Computed values

formula & symmetry & functional & volume [Å³/atom] \\
\hline
ordered TlGaS$_{0.75}$Se$_{1.25}$ & P3m1, No. 156 & LDA & 25.4 \\